First-principles data

[RPBE//r2SCAN+rVV10] fluorinated α-Al2O3(0001), θ(F) = 10.2 nm⁻², reaction Al(OCH3)3* → Al vacancy + Al(OCH3)3(g) at a top Al atom (originally bonded to 3 F and 3 O), in a rebuilt form of the surface, 1.37 nm² cell (remark: not checked against measurements; the starting site has a lower form; the surface has many rebuilt forms, and lower ones may exist): energy to desorb the etch product = 4.07 eV